## HfTaMo2C4 (space group Cmmm, no. 65)
PBEsol results
E_form: -0.39 eV per atom

## CaNiGa6 (space group P4/mmm)
PBEsol results
E_form: -0.39 eV per atom

## NaBe4As3 (space group P4/mmm, no. 123)
LDA results
remark: doubtful: it includes the strain energy of another functional's geometry
E_form: -0.19 eV per atom

## CuAgAl2C2O2Cl8 (space group P1, no. 1)
r²SCAN+D3(BJ) results
E_form: -1.24 eV per atom

## Cd5S2SeTe2 (space group R3m, no. 160)
PBEsol results
E_form: -0.49 eV per atom

## ZrCr2Mn (space group F-43m, no. 216)
PBEsol results
E_form: 0.15 eV per atom

## BeHgZn3S5 (space group R3m, no. 160)
PBEsol results
E_form: -0.70 eV per atom

## AgNi2Ga (space group P4/mmm, no. 123)
HSE06 results
E_form: -0.07 eV per atom

## CsNa2ScP2O8 (space group P-3m1, no. 164)
r²SCAN+D3(BJ)-ATM results
E_form: -2.75 eV per atom

## Ra2LuBiO6 (space group Fm-3m, no. 225)
r2SCAN results
E_form: -2.62 eV per atom

## Cu6SnWSe4S4 (space group Imm2, no. 44)
LDA results
remark: doubtful: it includes the strain energy of another functional's geometry
E_form: -0.37 eV per atom

## ZrAgPdAl (space group F-43m, no. 216)
RPA@r²SCAN results
E_form: -0.53 eV per atom

## Pb4CGe3 (space group P3m1, no. 156)
HSE06 results
E_form: 0.63 eV per atom

## Cu2Ge (space group P-62m, no. 189)
optB88-vdW results
E_form: 0.12 eV per atom

## Na2AuH5 (space group I4mm)
PET-OMAD-S (machine-learned potential) results
E_form: -0.15 eV per atom

## LaTlSe2 (space group R-3m, no. 166)
HSE06 results
E_form: -1.62 eV per atom

## Co2LiSn (space group Fm-3m, no. 225)
LDA results
E_form: -0.12 eV per atom

## AgCdInS3 (space group Cm, no. 8)
r2SCAN results
E_form: -0.66 eV per atom

## Li2CdSiSe2Te2 (space group Fmm2, no. 42)
MS2 results
remark: doubtful: it includes the strain energy of another functional's geometry
E_form: -0.68 eV per atom

## Ga4TeS3 (space group P3m1)
HSE06+D3(BJ) results
E_form: -0.67 eV per atom

## Rb4Ta3NbO12 (space group Im-3m, no. 229)
LDA results
E_form: -2.94 eV per atom

## Cu2ZnSiSeSTe2 (space group Cm, no. 8)
r2SCAN results
E_form: -0.36 eV per atom

## Sc3PS2 (space group Immm, no. 71)
r2SCAN results
E_form: -2.06 eV per atom

## Fr4ClBr3 (space group Pm-3m, no. 221)
HSE06 results
E_form: -1.91 eV per atom